Computed values

[HSE06] m-HfO2, Li–Ba complex (Li_i–Ba_Hf), charge 0, spin 1/2, about C1 symmetry, nucleus: Hf with 7 O at 2.02 to 2.22 Å, 2.17 Å from the atom with the most spin (remark: this charge is never the stable one; the isotropic part lacks core polarization): isotropic ¹⁷⁷Hf hyperfine coupling a = -10.9 MHz, axial ¹⁷⁷Hf hyperfine coupling b (A∥ = a + 2b) = -0.59 MHz